Calculated properties

hexagonal Cs2Mo3O9(TeO3) in P6_3, No. 173 was studied in DFT-r2SCAN, where its static dielectric constant equals 13.2.